DFT results

* MoSi4W, (100)-oriented film, approximately 8 Å in thickness, {001}-oriented with respect to the parent tetragonal axes: DFT-LDA density of states within about 0.2 eV of the Fermi energy 0.560 states/eV per atom
* tetragonal InNbNi2 (space group P4/mmm, #123): GGA-PBEsol density of states within about 0.2 eV of the Fermi energy 0.738 states/eV per atom, average Fermi velocity 3.066 10⁵ m/s
* (1 1 0)-oriented B2 MoW surface, film thickness 13.3 Å: r2SCAN meta-GGA density of states within about 0.2 eV of the Fermi energy 0.580 states/eV per atom
* AgMg3, (0001)-oriented film, ≈12 Å thick, Ag → Li substitution at the outermost Ag sites: GGA-PBEsol (remark: doubtful) density of states within about 0.2 eV of the Fermi energy 0.460 states/eV per atom